Computed values

Formula, Space group, Case, Method, Remark, First-peak true stress of the perfect crystal in biaxial tension [GPa], in-plane equibiaxial strain ΔL/L_0 at the stress peak [%], Ideal strength normalized by the biaxial modulus
ZrN, Fm-3m, "in biaxial tension in (110), equal strains in the plane, free along its normal", r²SCAN, not checked against measurements; in r2SCAN an instability sets in before the peak, 51.5, 26, 0.102